DFT results

## α-GaN, S-P pair (S_N–P_N), charge +1, C1 symmetry, local vibrational mode: the 3rd highest of 3, mainly a stretch of Ga-P, in a phonon gap
DFT-r2SCAN results
remark: its lab check passed, but had no case like this
ν_harm: 475 cm⁻¹

## Sn substituting on the Si site at the (211) twin interface in C11b-type WSi2, 1 solute atom per 0.85 nm²
DFT-PBEsol results
remark: not checked against measurements
change in ideal work of separation per segregant atom, Rice-Wang thermodynamic model, segregant at its most favourable site on either fracture surface (negative if embrittling): -1.21 eV

## C1 N1 Ti2 in I4_1/amd, vacancy-mediated Zn diffusion, ordered-alloy cell, substitutional defect at Ti as a complex with a Ti monovacancy
PBEsol on r2SCAN geometries results
remark: not checked against measurements; activation energies built on it missed their lab check
3D migration barrier: 3.96 eV
highest saddle-point energy for solute jumps, relative to the most stable solute–vacancy pair: 1.05 eV

## N1 Ta1 in P-6m2, brittle cleavage along a (10-10) sheet of Al solutes occupying Ta lattice sites, WC-type structure, 2.95 Al per nm² or 1 per 4 primitive surface cells, neutral cell, cleaved between planes 1.70 Å apart, N-terminated on one side and Ta-terminated on the other
r2SCAN+rVV10 on r2SCAN geometries results
remark: not checked against measurements; r2SCAN probably overstates the clean faces' magnetism
change in rigid work of separation per Al atom relative to the pure crystal: -3.16 eV
rigid-block cohesive strength estimated at the separation of maximum traction in r2SCAN: 51.6 GPa
relative change in maximum cleavage stress with respect to the pristine crystal, estimated at the separation where the r²SCAN traction peaks: -20.6 %